Computed values

Crystal & Symmetry & Functional & Bulk elastic modulus [GPa] \\
\hline
Na₂MgMnF₆ & P2₁/c, monoclinic & r²SCAN+U & 72 \\
Cu2MgTiS4 & P-42m & DFT-r2SCAN & 36 \\
SnBiSbTe & R3m, rhombohedral & r²SCAN+rVV10 & 36 \\
Ca₃LaTa₄C₂N₆ & R3̄m, rhombohedral & DFT-r2SCAN & 209 \\
Sc₃Zr₄Tc₁₆Zn & P3m1, trigonal & DFT-PBEsol & 221 \\
Pr₂Fe₂O₃Te₂ & I4/mmm, tetragonal & DFT-r2SCAN & 82 \\
MoGaSi & Fdd2, orthorhombic & DFT-r2SCAN & 189 \\
CsAgIn₂Te₄ & C2/c, monoclinic & DFT-r2SCAN & 23 \\
SbAsSe₂S & P2₁/c, monoclinic & r²SCAN+rVV10 & 20 \\
MgAu₂O₄ & P2₁/c, monoclinic & DFT-r2SCAN & 93 \\
Sc₃IrSe₃ & Pm3̄m, cubic & DFT-r2SCAN & 88 \\
RbTlCr₂V₆O₁₆ & P1, triclinic & r²SCAN+U & 148 \\
NiGa₁₂O₁₉ & R3̄, rhombohedral & DFT-r2SCAN & 191 \\
Pd₅TlTe₂ & I4/mmm, tetragonal & r²SCAN+rVV10 & 49 \\
ZnFe2S3 & Cmc21 & DFT-r2SCAN & 70 \\
MgHgSi & F4̄3m, cubic & DFT-r2SCAN & 61 \\
ErCl3 & Fddd & r²SCAN+rVV10 & 13 \\
CaFeH₃ & Pm3̄m, cubic & DFT-r2SCAN & 103 \\
Ga₆Al₄O₁₅ & C2/m, monoclinic & DFT-r2SCAN & 190 \\
Na2TiMoO6 & R3 & r²SCAN+U & 114 \\
LuNiSi₃ & Cmmm, orthorhombic & DFT-r2SCAN & 133 \\
Ca₄MgNi₃H₁₂ & Im3̄m, cubic & DFT-r2SCAN & 84 \\
ZrRhBi & P6₃mc, hexagonal & DFT-r2SCAN & 131 \\
In₃Sn(PF₆)₃Cl₂ & P1, triclinic & r²SCAN+rVV10 & 16 \\